Calculated properties

With RPBE-D3//r2SCAN+rVV10, we obtain for Hf(NMe2)4 adsorbed on diamond(111), with one H on each top C atom (molecularly adsorbed at 1.14 per nm²) (remark: not checked against measurements) an adsorption energy (negative if bound) of -0.71 eV.
Calculations on AsH3 on fluorinated bixbyite Y2O3(111) (3.1 bridging F/nm²) (molecularly adsorbed at 0.52 per nm²) with r2SCAN+rVV10 (remark: not checked against measurements) yield an adsorption energy (negative if bound) of -0.51 eV.
With rev-vdW-DF2, we obtain for adsorbed SiH2Cl2 on the silicon-terminated (111) surface of NiSi2 already bearing 1.7 PF3 per square nanometer (slab cell with a surface area of 1.15 nm²) (remark: this method missed its lab check on clean surfaces; an adsorbed state may be short-lived) an adsorption energy (negative if bound) of -0.40 eV and a change in adsorption energy from the clean surface (positive if weaker) of -0.04 eV.
With HSE06-D3//r2SCAN+rVV10, we obtain for MeOH adsorbed on bare Si(111), with adatoms and rest atoms (2×2) (molecularly adsorbed at 0.65 per nm²) (remark: the same calculation in r2SCAN+rVV10 missed its lab check) an adsorption energy (negative if bound) of -0.62 eV.